Within PBEsol, a neutral vacancy on the S sublattice (site 4 of 4) in Mg3Cd3S4Se2 [Cm, monoclinic] (36-atom supercell) is found to have an average displacement of first-nearest-neighbor atoms away from the defect site of -0.141 Å and a largest atomic shift in the host crystal of 1.061 Å.
Neutral antisite S on the Se sublattice (site 3 of 4) in Mo4Se4TeS3 [Cm, monoclinic] (24-atom supercell) was studied in PBE+D3(BJ), where its average displacement of first-nearest-neighbor atoms away from the defect site equals -0.021 Å and its largest atomic shift in the host crystal equals 0.022 Å.
A neutral vacancy on the S sublattice (site 1 of 3) in ordered MoS1.5Se0.5 [P-3m1, trigonal] (36-atom supercell) was studied in r2SCAN+D3(BJ), where its average displacement of first-nearest-neighbor atoms away from the defect site equals -0.003 Å and its largest atomic shift in the host crystal equals 0.091 Å.
Neutral antisite Au on the Pb sublattice in Au2PbP2 [Cmcm, orthorhombic] (30-atom supercell) was studied in PBEsol, where its average displacement of first-nearest-neighbor atoms away from the defect site equals -0.123 Å and its largest atomic shift in the host crystal equals 0.230 Å.